With optB86b-vdW, we obtain for a sheet of WMo2S6 (Cm) (1 layer) an E_vac − E_VBM of 6.01 eV.

Calculations on neutral niobium on the hafnium site in trigonal HfNb2CN2 (No. 164) (calculated in a cell of 24 atoms) with DFT-PBEsol yield a mean density of states in a window of roughly ±0.4 eV centred on EF of 0.379 states/eV per atom.

With revTPSS, we obtain for monoclinic HfGeZrTiO8 (No. 3) (remark: doubtful) an orientationally averaged effective hole mass (harmonic average) of 2.194 mₑ.

Calculations on a neutral In vacancy (4-fold site) in a sheet of In2GaSe4 (28-atom cell) with DFT-PBEsol (remark: doubtful) yield a mean density of states in a window of roughly ±0.4 eV centred on EF of 0.125 states/eV per atom.